Ti8PdNi3 (space group P4/mmm), neutral Ni vacancy (site 2 of 2), 48-atom cell, from the pure elements | r2SCAN | E$_{form}$: 1.76 eV
AsSeCl (space group C2/m), sheet, 1 layer | rVV10 | hole conductivity effective mass (directional harmonic mean): 0.707 m_e
Hf$_6$TiC$_5$N$_2$ (space group Cm, #8), neutral vacant N site (next to 6 Hf), 42-atom supercell | r2SCAN | near-Fermi-level density of states (DOS, window half-width ≈ 0.4 eV): 0.189 states/eV per atom
NiBi$_2$O$_6$ (space group Pnnm, #58), neutral interstitial Ni, 36-atom supercell | PBEsol (remark: doubtful) | near-Fermi-level density of states (DOS, window half-width ≈ 0.4 eV): 0.346 states/eV per atom | degree of spin polarisation around E$_F$: -11.18 % | M$_{tot}$ per cell: 0.750 μ_B | largest on-site spin moment: 1.338 μ_B